Computed values

Within r2SCAN on HSE06 geometries, Ga on Zr's site next to N on O's site in monoclinic ZrO2 (P21/c) (charge +3, spin 1/2, on the O site with 3 Zr at a mean 2.09 Å, about C1 symmetry, nucleus: Zr with 7 O at 2.07 to 2.31 Å, 3.26 Å from the atom with the most spin) (remark: the isotropic part lacks core polarization; in a test radical the isotropic part was over 25% off the all-electron value) is found to have an axial ⁹¹Zr hyperfine coupling b (A∥ = a + 2b) of -3.40 MHz.